- C3NH5Cl, sheet: r²SCAN (remark: doubtful: two programs disagree under PBEsol) directionally averaged hole effective mass (harmonic mean) 3.021 m_0
- SrAgTeBr (P4/nmm): r²SCAN directionally averaged hole effective mass (harmonic mean) 0.655 m_0